| compound | symmetry | case | theory | result |
|---|---|---|---|---|
| HfTaAl2 | Cmmm | - | DFT-r2SCAN | atomic volume 17.5 A^3/atom |
| triclinic ordered AgIn0.5Ga0.5Br2I2 | P1 | - | r2SCAN+D3(BJ)-ATM | relative permittivity εr (electronic contribution, averaged over directions) 3.621; long-wavelength refractive index n∞ averaged over polarisation directions 1.903 |
| tetragonal BaSc2AgZn | I4mm | - | AM05 | D(E) averaged from about 0.2 eV below to about 0.2 eV above EF 1.209 states/eV per atom |
| trigonal BeSe | P-3m1 | - | rev-vdW-DF2 | atomic volume 18.4 A^3/atom |
| tetragonal TiSi4C5 | I-4 | - | DFT-PBEsol | electron band mass 0.93 mₑ |
| rhombohedral ordered CdS0.25Se0.5Te0.25 | R3m | (10-10) plane strained biaxially by -1% | Stillinger-Weber (force field) | energy difference ΔE with respect to the unstrained lattice 1.821 meV per atom; average in-plane stress (tensile positive) -1.031 GPa |
| rhombohedral PtSn3S7Se | R3m | - | DFT-r2SCAN | reciprocal of the direction-averaged inverse hole effective mass 0.873 mₑ |
| tetragonal YNi2Cu4 | I4/mmm | - | SevenNet-l3i5 (machine-learned potential) | C44 34.32 GPa; Poisson's ratio from the Hill-averaged bulk and shear moduli 0.352; speed of sound (longitudinal, polycrystalline) 4.702 km s⁻¹; aggregate shear-wave velocity VS 2.249 km s⁻¹; Debye temperature from elastic constants 314.0 K |